| Compound | Space group | System | expt. | Functional | Remark | Electron affinity χ [eV] |
|---|---|---|---|---|---|---|
| rhombohedral CsGeBr₃(112̄0) surface | No. 160 | 12.0 Å thin film | - | PBE | - | 3.47 |
| Hf₂ZrSe₆ | No. 148 | two-dimensional structure, 1-layer slab | - | HSE06@PBE | - | 4.64 |
| SnSiO4 | - | (100) film, about 9 Å thick (on the ordered crystal's own axes) | - | WC | - | 5.58 |
| SrPbCl₄(112̄0) surface | No. 166 | 5.0 Å thin film | - | PBE | - | 2.91 |
| AlGa₃N₄(010) surface | No. 8 | 7.9 Å thin film | - | PBEsol | - | 3.87 |
| diamond cubic Si | Fd-3m | (001) surface, 6.8 Å film, hydrogen-capped | - | PBEsol | - | 3.69 |
| Ga2SeS | P3m1 | sheet, 2 layers | - | PBE+D3(BJ) | doubtful | 4.27 |
| alpha-CdSO4 | Pmn21 | (100) surface, 6.5 Å film | - | HSE06@PBE | - | 4.08 |
| HgZnS₂(112̄0) surface | No. 160 | 4.0 Å thin film | - | PBEsol | - | 4.01 |
| HgCd2S2Se | P3m1 | (11-20) surface, 8.4 Å film | - | r2SCAN+D3(BJ) | - | 4.37 |
| LaTaO₄(010) surface | No. 13 | 17.0 Å thin film | - | PBEsol | - | 2.99 |
| ilmenite-type LiNbO₃(0001) surface | No. 148 | 4.7 Å thin film | LiNbO3 (R3c): electron affinity 1.5 eV | r2SCAN+rVV10 | - | 2.37 |
| CuPt-ordered Ga₂AsSb(112̄0) surface | No. 160 | 8.5 Å thin film | - | PBE+D3 | - | 3.97 |
| SnGeS₄ | No. 10 | two-dimensional structure, 1-layer slab | - | LDA | - | 5.84 |
| SnSi₅C₆(101̄0) surface | No. 157 | 14.3 Å thin film | - | PBE+D3(BJ) | - | 4.12 |
| V₂O₅(010) surface | No. 59 | 5.8 Å thin film | V2O5 (Pmmn): electron affinity 6.46 eV | r2SCAN | - | 5.23 |